harmonic transition-state theory on r2SCAN+rVV10//rev-vdW-DF2 run on reaction Rh(MeCp)(chd)* → Rh(MeCp)* + chd* on Rh(211) precovered with 7.9 NH per nm², 1.78 nm² cell, chd: 1,3-cyclohexadiene (remark: the same calculation in rev-vdW-DF2 missed its lab check on clean surfaces' barriers; DFT didn't follow the whole path; the slab's lower magnetic state isn't used; may be too fast, as any rise to the separated fragments isn't counted) finished: log10 of the rate constant of the forward reaction in s⁻¹ at 200 °C = -4.0, log10 of the rate constant of the forward reaction in s⁻¹ at 300 °C = -0.9, log10 of the rate constant of the forward reaction in s⁻¹ at 400 °C = 1.2, log10 of the reactive sticking coefficient at 300 °C, neglecting site blocking by the layer = -8.1
G0W0@ωB97X-D3(BJ)//ωB97X-D3(BJ) run on gaseous ScHEt2, name: diethylhydridoscandium (remark: not checked against measurements) finished: vertical ionization energy from occupied level 7 (counted from the HOMO, degenerate levels as one) = 15.4 eV, vertical ionization energy from occupied level 8 (counted from the HOMO, degenerate levels as one) = 15.7 eV, vertical ionization energy from occupied level 9 (counted from the HOMO, degenerate levels as one) = 19.9 eV, vertical ionization energy from occupied level 10 (counted from the HOMO, degenerate levels as one) = 24.2 eV, vertical ionization energy from occupied level 11 (counted from the HOMO, degenerate levels as one) = 38.0 eV
r2SCAN+rVV10 run on amorphous Si3N4 with 4.3 F and 4.3 NH per nm², etch step (*N)2(*NH)SiF + H2O(g) → (*N)(*NH)SiF(OH) + *NH (H2O breaking the Si-N back bond (to *N)), at the Si that starts bonded to F at 1.59, N at 1.69, N at 1.80 and N at 1.84 Å, whose 1.84 Å bond breaks, 1.16 nm² cell (remark: this method missed its lab check on barriers; its edge-sharing tetrahedra may be unusually reactive; one patch of a glass that a learned potential made; one site of one small amorphous model; the surface is metastable, as it has a lower form) finished: barrier height ΔE‡ above the adsorbed pre-reaction complex = 1.28 eV, ΔE‡ measured from the separated reactants = 0.64 eV, backward barrier = 2.69 eV
harmonic transition-state theory on rev-vdW-DF2 run on the reaction CHNH2* → CHNH* + H* on Al/Ru-terminated RuAl(110) (remark: this method missed its lab check on barriers) finished: log10 of the rate constant of the forward reaction in s⁻¹ at 200 °C = 5.2, log10 of the rate constant of the forward reaction in s⁻¹ at 300 °C = 6.7, log10 of the rate constant of the forward reaction in s⁻¹ at 400 °C = 7.7, log10 of the backward rate constant in site⁻¹ s⁻¹ at 300 °C and unit coverages = -0.6
GGA-PBEsol run on a-SiO2 with 4.1 surface OH sites per nm², band of the bend of OH bonded to Si (mixed with the motion of the slab's own bonds; the lower in wavenumber of 2 such; one mode per cell) at the reacting site before the step O-H* + SiMe3Cl → O-SiMe2Cl* + CH4, in-plane cell area of 1.5 nm² (remark: not checked against measurements; one small patch, and a learned potential made the glass; less sure, as it couples to atoms that were held; rough, from few k-points) finished: IR band intensity per simulation cell (sum over both field directions parallel to the surface) = 380 km/mol
r2SCAN on HSE06 geometries run on anatase TiO2 [I41/amd], Co on Ti's site, charge +1, spin 1, about Cs symmetry, nucleus: Ti with 6 O at 1.93 to 1.97 Å, 3.72 Å from the atom with the most spin (remark: hardly checked against measurements for such a metal; a lower, rearranged state exists; in a test radical the isotropic part was over 25% off the all-electron value) finished: ⁴⁷Ti Fermi contact term a_iso = -1.15 MHz, axial component of the ⁴⁷Ti hyperfine tensor, (A∥ − a_iso)/2 = -0.28 MHz
ωB97M-V/SMD//B3LYP-D4 run on the first intermediate in the aqueous cleavage of the Si-O bond of Si(OSi(OH)3)2(OH)-OSi(OH)3 (a cluster model of SiO2) by water (helped by H3PO4), 3 further explicit waters, etchant at 1 mol/L, associative path; at this point: adduct finished: Wiberg bond index of the Si–O bond to the leaving group = 0.55, charge of the central Si in Knizia's intrinsic atomic orbital scheme = 1.90 e, leaving O atom charge (IAO) = -1.00 e
r2SCAN + T-matrix and Boltzmann transport run on α-Ge, S_Ge center, 1E20 defects/cc, defect charge +2, free-carrier scattering off (remark: this method missed its lab check on dopants that give free carriers) finished: κ_L at 200 K = 66.2 W/(m·K), κ_L at 400 K = 35.2 W/(m·K), κ_L at 600 K = 23.9 W/(m·K)
LDA run on anatase TiO2 co-doped with 1 Gd on Ti and 1 F on O sites per 16 formula units, lowest-energy configuration found, relaxed to zero stress, space group P1, parent anatase axes with a ≤ b, single domain at 0 K and constant strain (remark: the same calculation in r2SCAN+rVV10 missed its lab check; a very soft mode makes the permittivity uncertain along one axis; functionals give different space groups; the cell is polar, so this may be a frozen ferroelectric's response) finished: minimum eigenvalue of the total (electronic + ionic) dielectric tensor = 25.7, second-largest eigenvalue of the total (electronic + ionic) dielectric tensor = 43.6, largest principal static dielectric constant = 116
TASK run on nitrogen vacancy near the interface of (0001)-oriented Al0.25Ga0.75N with Al2O3, 6.1 Å into Al0.25Ga0.75N from interface 2, N-polarity (000-1) face of Al0.25Ga0.75N touching Al2O3, 4 bonds to Ga (remark: one site in one model; a metastable level in HSE06; the same calculation in HSE06 missed its lab check) finished: trap energy E_T − E_V for the +2/+1 transition, with respect to the Al0.25Ga0.75N valence band = 0.41 eV, trap energy E_T − E_V for the +1/0 transition, with respect to the Al0.25Ga0.75N valence band = 2.92 eV, trap energy E_T − E_V for the 0/-1 transition, with respect to the Al0.25Ga0.75N valence band = 2.93 eV
ωB97M-V with measured sublimation enthalpies and rev-vdW-DF2's formation energy of the solid run on the reaction Co(iPr-amd)2(g) + 2 SiH4(g) → CoSi2(s) + 2 CH3CH(CH3)NC(CH3)NC(CH3)CH3(g) + 5 H2(g), iPr-amd: N,N'-diisopropylacetamidinate (remark: this method missed its lab check) finished: 298 K reaction enthalpy = -0.76 eV
LAK on r2SCAN geometries run on a-InGaZnO (In:Ga:Zn = 3:1:1), O atom (bonded to 2 In and 1 Ga; 3.93 Å from the defect) at interstitial H (charge -1; as a hydroxyl; nearest metals Zn at 2.3 Å, In at 2.5 Å, Zn at 2.5 Å, In at 2.7 Å and In at 3.0 Å) (remark: such values missed their lab check; a learned potential made the glass; metals trap two of the electrons, and in HSE06 such forms are almost never as stable as charge +1) finished: ¹⁷O NMR quadrupolar coupling parameter C_Q = -3.64 MHz